First-principles data

Crystal & System & Functional & Remark & Result \\
\hline
bond scission in Mo(HF)NF5* to give MoNF5* and HF* on a β-Mo2N(001) slab terminated by Mo and N atoms & - & harmonic transition-state theory on r2SCAN+rVV10//rev-vdW-DF2 & the same calculation in rev-vdW-DF2 missed its lab check on barriers; may include the slab's own magnetism; no saddle, as the path falls straight to the products; a reactant or product has no intact minimum & log10 of the site-normalized backward rate constant in s⁻¹ at unit coverages, 300 °C 9.8 \\
amorphous SiO2 with 4.1 OH per nm² & etch step (*O)2SiF2 + H2O(g) → (*O)SiF2(OH) + *OH (H2O breaking the Si-O back bond; once the site has reacted with 1 HF), at a site where one Si atom starts bonded to F at 1.57, F at 1.57, O at 1.61, O at 1.61 Å, 1.45 nm² cell & ωB97M-V//r2SCAN+rVV10 with a CCSD(T) cluster correction & r2SCAN+rVV10 missed its lab check on barriers; a higher saddle may lie on the way; one patch of a glass that a learned potential made; one site of one small amorphous model; the surface is metastable, as it has a lower form & ΔE‡ relative to the adsorbed state 1.76 eV; ETS − E_separated reactants 1.04 eV; reverse reaction barrier 1.36 eV \\